Calculated properties

GaSb (gallium antimonide) (space group F-43m), shear displacement of 1/6[11-2] across the (111) slip plane, in the glide set, under 2% compressive biaxial strain in the plane | LDA on r2SCAN geometries (remark: not checked against measurements) | unstable stacking fault energy (relaxed only along the normal): 1171 mJ/m² | fault energy after the whole slip (relaxed only along the normal): 44.4 mJ/m²
CdTe (cadmium telluride) (space group F-43m), shear displacement of 1/2[1-10] across the (111) slip plane, in the shuffle set, with 2×10²⁰ free holes per cm³ | PBEsol on r2SCAN geometries (remark: not checked against measurements) | unstable stacking fault energy (also relaxed sideways): 387 mJ/m²
InP (indium(III) phosphide) (space group F-43m), shear displacement of 1/2[1-10] across the (111) slip plane, in the shuffle set, with 10×10²⁰ free electrons per cm³ | DFT-r2SCAN (remark: not checked against measurements) | unstable stacking fault energy (also relaxed sideways): 614 mJ/m² | fraction of the slip at the energy's maximum (also relaxed sideways): 0.5
BN (space group F-43m), slip by 1/2[1-10] on (111), in the shuffle set, with 10×10²⁰ free holes per cm³ | DFT-r2SCAN (remark: not checked against measurements) | unstable stacking fault energy (relaxed only along the normal): 7234 mJ/m² | fraction of the slip at the energy's maximum (relaxed only along the normal): 0.5 | greatest restoring stress (relaxed only along the normal): 92.95 GPa
AlAs (aluminum arsenide) (space group F-43m), shear displacement of 1/2[1-10] across the (111) slip plane, in the shuffle set, under 3% tensile strain along the plane's normal, counting the work against that constant stress | PBEsol on r2SCAN geometries (remark: not checked against measurements) | unstable stacking fault energy (relaxed only along the normal): 1038 mJ/m²
CuPd (space group Pm-3m), shear displacement by [001] across the (110) plane | LDA on r2SCAN geometries (remark: not checked against measurements; the true top may lie between two points) | unstable stacking fault energy (also relaxed sideways): 488 mJ/m²
NiGa (space group Pm-3m), shear displacement by [001] across the (100) plane | PBEsol on r2SCAN geometries (remark: not checked against measurements) | unstable stacking fault energy (relaxed only along the normal): 813 mJ/m²
InAs (indium(III) arsenide) (space group F-43m), shear displacement of 1/2[1-10] across the (111) slip plane, in the shuffle set | PBEsol on r2SCAN geometries (remark: not checked against measurements) | unstable stacking fault energy (relaxed only along the normal): 744 mJ/m²